DFT results

Substitutional vanadium on the cadmium site in Hg$_3$CdS$_4$ in Pmn2$_1$, #31 was studied in r2SCAN+rVV10 with HSE06 band edges (remark: further charges may be stable), where its (3+/2+) CTL above the VBM equals 0.28 eV, its (3+/2+) CTL below the CBM equals 0.61 eV, its (2+/+) CTL above the VBM equals 0.33 eV and its (2+/+) CTL below the CBM equals 0.56 eV.